Simulation summary

3R-GaSe, substitutional Re on the Se site (site 2 of 2), 1 in 14
functional: vdW-DF-cx
net spin moment of the cell: 3 μB

Ta2NbVO10 (space group Amm2), neutral O monovacancy (site 2 of 6), 28-atom cell
functional: PBEsol
net spin moment of the cell: 2 μB
largest spin moment on one atom: 0.960 μB

ZrTiO4 (space group I41md), neutral Zr monovacancy, 36-atom cell
functional: MS2
net spin moment of the cell: 3.988 μB
largest spin moment on one atom: 0.849 μB

InGaAl4P6 (space group P3m1), neutral Al monovacancy (site 2 of 4), 36-atom cell
functional: r2SCAN
net spin moment of the cell: 2.996 μB
largest spin moment on one atom: 0.396 μB